According to hybrid DFT (HSE06), SrGe (strontium monogermanide) in P2₁2₁2₁, no. 19 has a calculated bandgap energy of 0.6 eV.

According to DFT (r2SCAN), Ba4 La6 O25 Si6 in Pm, no. 6 has a calculated bandgap energy of 3.3 eV.

At the hybrid DFT (HSE06) level, Ag1 B1 O5 U1 in Pbcm, no. 57 shows a calculated bandgap energy of 3.2 eV.

According to hybrid DFT (HSE06), Bi2 In2 S9 Sc2 in P2₁/m, no. 11 has a calculated bandgap energy of 2.6 eV.